First-principles data

| crystal | symmetry | system | theory | energy relative to the unstrained cell [meV/atom] | mean in-plane stress, positive in tension [GPa] |
|---|---|---|---|---|---|
| cadmoselite (cadmium(II) selenide) | - | biaxial ε$_{∥}$ = +1.6%, (11$\bar{2}$0) plane | PBE+D3(BJ) | 3.086 | 1.088 |
| GaAlNP | P3m1, no. 156 | (0001) in-plane biaxial strain of -3%, no out-of-plane cell relaxation | DFT-PBE | 23.31 | -8.374 |